Computed values

[r²SCAN] Mg2Sc2CoPd7Ga4 (No. 74), widely separated impurity pair: shortest distance between the two Co atoms = 5.384 Å
[r²SCAN] Ga7CoN8 (Fmmm), close pair: shortest distance between the two Co atoms = 2.937 Å